Within r²SCAN+rVV10, pseudomorphic W on Zr(0001) is found to have a lower principal epitaxial strain with respect to its own bcc (110) (positive = tensile) of 2.3 %, a larger principal misfit strain relative to its own bcc (110) (tensile positive) of 25.3 % and an epitaxial strain relative to fcc (111) at the same volume per atom (positive = tensile) of 14.8 %.

epitaxial V strained to the in-plane lattice of Zn(0001) was studied in r²SCAN+rVV10, where its lower principal epitaxial strain with respect to its own bcc (110) (positive = tensile) equals -12.8 %, its larger principal misfit strain relative to its own bcc (110) (tensile positive) equals 6.8 % and its epitaxial strain relative to fcc (111) at the same volume per atom (positive = tensile) equals -2.1 %.

Within r²SCAN+rVV10, epitaxial Os strained to the in-plane lattice of Nb(110) is found to have a lower principal misfit strain (positive if stretched) (against its own hcp (0001)) of -1.5 %, a higher principal misfit strain (positive if stretched) (against its own hcp (0001)) of 20.6 % and a coherency strain relative to bcc (110) with the same volume per atom (tensile positive) of 8.7 %.

Within r²SCAN+rVV10, epitaxial Ni strained to the in-plane lattice of Nb(110) is found to have a lower principal misfit strain (positive if stretched) (against its own fcc (111)) of 9.7 %, a higher principal misfit strain (positive if stretched) (against its own fcc (111)) of 34.4 % and a coherency strain relative to bcc (110) with the same volume per atom (tensile positive) of 19.7 %.

pseudomorphic Ni on W(110) was studied in r²SCAN+rVV10, where its lower principal misfit strain (positive if stretched) (against its own fcc (111)) equals 5.3 %, its higher principal misfit strain (positive if stretched) (against its own fcc (111)) equals 29.0 % and its coherency strain relative to bcc (110) with the same volume per atom (tensile positive) equals 14.9 %.

Within r²SCAN+rVV10, epitaxial Ta strained to the in-plane lattice of Os(0001) is found to have a lower principal epitaxial strain with respect to its own bcc (110) (positive = tensile) of -17.1 %, a larger principal misfit strain relative to its own bcc (110) (tensile positive) of 1.5 % and an epitaxial strain relative to fcc (111) at the same volume per atom (positive = tensile) of -7.0 %.

epitaxial V strained to the in-plane lattice of Al(111) was studied in r²SCAN+rVV10, where its lower principal epitaxial strain with respect to its own bcc (110) (positive = tensile) equals -5.2 %, its larger principal misfit strain relative to its own bcc (110) (tensile positive) equals 16.1 % and its epitaxial strain relative to fcc (111) at the same volume per atom (positive = tensile) equals 6.4 %.